First-principles data

At the vdW-DF3-opt2 level, Na2PbBr4 (C2/m, no. 12) shows a calculated min. direct gap of 2.858 eV. At the HSE06 hybrid DFT level, Au2CoGeS4 (Pmn21, no. 31) (AFM, alternating (001) planes) shows a calculated min. direct gap of 1.830 eV and a largest single-site spin moment (m_max) of 2.534 Bohr magnetons.